Simulation summary

β-Si$_3$N$_4$(0001) (NH$_2$: 6.0 nm⁻², NH: 6.0 nm⁻²), band of the antisymmetric N-H stretch of weakly hydrogen-bonded NH2 bonded to Si (2 modes per cell) at the reacting site before the step N-H* + SiMe3Cl → N-SiMe3* + HCl, 1.5 nm² surface cell by PBEsol (remark: not checked against measurements; rough, from few k-points) → in-plane IR intensity per cell (x + y) 72 km/mol
Cl-covered Si(001)-2×1, band of the Ge-Cl stretch of Cl bonded to Ge (one mode per cell) at the reacting site before the step SiCl2(g) + Cl* → SiCl3* (at a surface Ge atom next to Si), 2.4 nm² cell by rev-vdW-DF2 (remark: not checked against measurements) → integrated IR absorption intensity per cell, polarised along the surface normal 7.6 km/mol
amorphous SiO$_2$ slab bearing 4.1 OH per square nanometer of surface, band of the bend of OH bonded to Si (mixed with the Si-O stretch of OH bonded to Si; one mode per cell) at the reacting site after the step O-H* + O-SiCl3* → (O)2SiCl2* + HCl (earlier: SiCl4 binds at O-H and loses Cl as HCl), 1.5 nm² surface cell by rev-vdW-DF2 (remark: not checked against measurements; one small patch, and a learned potential made the glass; the product may have lower forms) → integrated IR absorption intensity per cell, polarised along the surface normal 7.0 km/mol